Simulation summary

Compound  Symmetry  Method  Result
AgGaSe2  Ama2  r2SCAN meta-GGA  average DOS within approximately ±0.4 eV of the Fermi level 0.144 states/eV per atom; configurational energy (I4̄2d ordering taken as zero) 78.25 meV atom⁻¹
MnP-type IrSi  Pnma  r2SCAN meta-GGA  average DOS within approximately ±0.4 eV of the Fermi level 0.415 states/eV per atom